DFT-HSE06 gives oxygen interstitial (O_i) in amorphous In-Ga oxide with In:Ga = 1:1 (site of a peroxide dumbbell at defect charge 0, one O lying 1.91 Å from Ga and 2.34 Å from In, its partner 2.13 and 2.28 Å from two In atoms) (remark: a learned potential made the glass; not checked against measurements, and a related check on crystals missed; one site in one model; includes a lasting rearrangement of the glass) a transition level above valence band (0/-2) of 1.60 eV.

ωB97M-V//r²SCAN+rVV10 gives bis(cyclopentadienyl)ruthenium adsorbed on a full inhibitor layer of acetic acid (bound by AcOH + NH2* → C2H3O2* + NH3; 4.3 per nm²) on amorphous Si3N4 with 4.3 NH2 and 4.3 NH per nm² (1.16 nm² cell) (remark: not checked against measurements; one patch of a glass that a learned potential made; the slab has a lower form) a molecular adsorption energy (negative if bound) of -0.87 eV.

DD-r²SCAN gives interstitial S in diamond-cubic Ge in Fd-3m (in the lowest form on its migration path) (remark: the same calculation in r2SCAN missed its lab check) a lowest principal value of the elastic dipole (positive if it expands the crystal) (charge 0) of 4.1 eV, a middle principal value of the elastic dipole (positive if it expands the crystal) (charge 0) of 5.9 eV and a highest principal value of the elastic dipole (positive if it expands the crystal) (charge 0) of 23.7 eV.

transition-state theory with Eckart tunneling on ωB97M-V//ωB97X-D3(BJ) gives the homogeneous gas reaction RhH(CO)$_{4}$ + H → Rh(CO)$_{4}$ + H$_{2}$ (abstraction by H) (remark: not checked against measurements) a log10 of the rate constant in cm³ molecule⁻¹ s⁻¹ (100 °C, high-pressure limit) of -11.0, a log10 of the rate constant in cm³ molecule⁻¹ s⁻¹ (200 °C, high-pressure limit) of -10.9, a log10 of the rate constant in cm³ molecule⁻¹ s⁻¹ (300 °C, high-pressure limit) of -10.7 and a log10 of the rate constant in cm³ molecule⁻¹ s⁻¹ (400 °C, high-pressure limit) of -10.6.

ωB97M-V/C-PCM//B3LYP-D4 gives the OH⁻-induced splitting of the Si–N bond of the water-solvated silicon nitride cluster SiH(OH)$_{2}$-NHSiH$_{3}$ (3 extra explicit H2O, [etchant] = 1 M, associative pathway) (remark: this method missed its lab check; ωB97M-V's Si-N barriers are far below those from measured etch rates) a Gibbs energy barrier at 25 °C (largest rise from the reactants or any minimum reached first) of 47.5 kJ/mol and a log10 of the Eyring rate per bond in s⁻¹ (25 °C, 1 mol/L of etchant) of 4.5.

DFT-r2SCAN gives P42/nmc tetragonal ZrO$_{2}$ containing 12.5% titanium on the metal sites (coherent with the (001) plane of the polar phase at 0% biaxial strain, in its own most stable orientation, one SQS supercell (Zr$_{28}$Ti$_{4}$O$_{64}$)) (remark: not checked against measurements; the tetragonal cell is distorted, and is tetragonal only on average) a shortest edge of the pseudocubic cell of 5.030 Å, a middle edge of the pseudocubic cell of 5.088 Å and a longest edge of the pseudocubic cell of 5.295 Å.

rev-vdW-DF2//r²SCAN+rVV10 gives the reaction O-H* + MoCl5 → O-MoCl4* + HCl on non-crystalline Al$_{2}$O$_{3}$ with 7.2 surface OH groups per square nanometer (lateral cell area: 1.11 nm²) (remark: r2SCAN+rVV10 missed its lab check on barriers; a higher saddle may lie on the way; one patch of a glass that a learned potential made; other bonds change too; the slab has a lower form) a transition-state energy (relative to the separated reactants) of -1.01 eV.

r²SCAN+rVV10 gives the band of the O-H stretch of hydrogen-bonded OH bonded to two Hf (3 modes per cell) on hydroxylated (-111) surface of monoclinic HfO$_{2}$ with 2.3 terminal OH/nm², 2.3 bridging OH/nm² and 2.3 H$_{2}$O/nm² (lateral cell size 1.3 nm²) a mean length of the stretching bonds of 0.975 Å, a Cartesian force constant between the bond's two atoms (along the bond) of 43.8 eV/Å² and a hydrogen-bond length from H to O of 2.17 Å.

RPBE-D3//r²SCAN+rVV10 gives Sn(NMe2)4 adsorbed on Si(110), with one H on each top Si atom (0.80 intact molecules per nm²) (remark: not checked against measurements) an adsorption energy (negative if bound) of -0.55 eV.

rev-vdW-DF2 predicts that the elementary step HCOOH* + * → HCOO* + H* on Cu(111) has a O-H distance in the transition state (breaking bond) of 1.53 Å, a magnitude of the transition state's imaginary frequency (rigid slab) of 904 cm-1, a net Bader charge on the adsorbate in the transition state of -0.52 e and a zero-point correction to the forward barrier of -0.20 eV.

ωB97M-V//ωB97X-D3(BJ) gives the capture of a free electron by vapor-phase ZrCl(OH) with dissociation to ZrCl⁻ + OH (remark: not checked against measurements; a ground state's spin is unsure) a thermochemical threshold energy at 0 K of 4.54 eV.

DFT-HSE06 gives Sn on Zn's site next to a vacancy of Zn in wurtzite ZnO in P63mc (charge +1, spin 1/2, about C1 symmetry, nucleus: O with 4 Zn at 1.96 to 1.99 Å, 3.0 Å from the atom with the most spin) an isotropic ¹⁷O hyperfine coupling a of -4.67 MHz, an axial ¹⁷O hyperfine coupling b (A∥ = a + 2b) of -6.21 MHz, a quadrupole coupling eQVzz/h of ¹⁷O of -0.51 MHz, a field-gradient asymmetry η of 0.67, a net spin on the atom (in its Voronoi cell) of 0.033 electrons and a net s spin on the atom (in its PAW sphere) of 0.001 electrons.